Formula	Space group	System	Method	Remark	Titanium-47 axial hyperfine parameter b, defined by A∥ = a + 2b [MHz]
rutile TiO2	P42/mnm	interstitial H next to interstitial H, charge +1, spin 1/2, about C1 symmetry, nucleus: Ti with 6 O at 1.99 to 2.04 Å, with the most spin	PBEsol on HSE06 geometries	hardly checked against measurements for such a metal; this charge is never the stable one; the orbital term is left out, and may be large	6.33